Computed values

Cs4Mn3(AsF6)F9 (space group P4/nmm) by r2SCAN+U → ΔEf -2.86 eV/atom
W4Ge3 (space group P6_3/mmc) by DFT-r2SCAN → calculated electronic band gap 0.00 eV
CoMo (space group P2_1/m), (110)-oriented surface by DFT-r2SCAN → γ_surf 2.82 J/m²
CaAg4MgO4 (space group P63/mmc) by DFT-r2SCAN → density 7.04 g/cm^3, energy above the convex hull of competing phases 151 meV atom⁻¹, atomization energy per atom 3.85 eV/atom, electronic DOS g(EF) 0.51 per eV per atom
cobalt monoboride (space group Pnma), double counting: fixed, bands: r2scan, kelvin: 600 by r2SCAN+DMFT at 600 K with a fixed double counting, paramagnetic → Eg (DMFT, paramagnetic) 0.0 eV, ratio of the DMFT effective mass to the band mass 1.30 [measured: CoB (Pnma): band gap 0 eV (a metal, no gap)]
HgLi2SiTe4 (space group I-42m) by r2SCAN+rVV10 → total magnetic moment per atom 0.00 Bohr magnetons per atom
Ag3F8 (space group P21/c) by DFT-r2SCAN → ΔEf -1.20 eV/atom
Sn2GeO4 (space group Pc) by r2SCAN+rVV10 → ΔEf -1.35 eV/atom
Ti2BaO4 (space group P4/mmm) by r2SCAN+U → cell volume per atom 12.5 Å³/atom
Be2Zn3O5 (space group Pna2_1) by DFT-r2SCAN → cell volume per atom 9.5 Å³/atom
GaGe2As (space group R3m) by DFT-r2SCAN → ΔEf -0.19 eV/atom
Ba2NiIrO6 (space group R-3m), (10-10) surface by DFT-r2SCAN (remark: may be polar) → γ_surf 0.90 J/m²
SrCaAgF5 (space group Pnma) by DFT-r2SCAN → density 4.81 g/cm^3, energy above the convex hull of competing phases 59 meV atom⁻¹, atomization energy per atom 4.81 eV/atom
FeTl3I5 (space group Pmma) by r2SCAN+U+rVV10 → cell volume per atom 37.0 Å³/atom
Mo9Ge (space group P2_1/m) by DFT-r2SCAN → ΔEf -0.01 eV/atom
MnGe2 (space group I4/mcm) by DFT-r2SCAN → cell volume per atom 15.2 Å³/atom